Hf$_{2}$CuGe$_{2}$PS in P4/nmm, #129 by DFT (r2SCAN) => bulk modulus 139 GPa
PbSb2O6-type SrSb$_{2}$O$_{6}$ in P$\bar{3}$1m, #162 by r²SCAN+rVV10 => bulk modulus 106 GPa
CuNi2ScTe8 in P-3m1 by r²SCAN+rVV10 => bulk modulus 53 GPa
Li3BiO4 in P42/mnm by r²SCAN+rVV10 => bulk modulus 95 GPa